DFT results

Crystal  Symmetry  Case  Method  Mean distance from C to 3 Ga neighbours (for the defect's C, 64-site cell, one k-point) [Å]
zinc-blende GaAs  F-43m  C on As's site next to Sn on Ga's site, charge 0, C3v symmetry  HSE06 at r2SCAN's lattice  2.061